Q: What does rev-vdW-DF2 give for monoclinic ZrPtS2Se2 (space group P2/m, monoclinic)?
A: The hole conductivity effective mass (directional harmonic mean) is 0.458 m₀.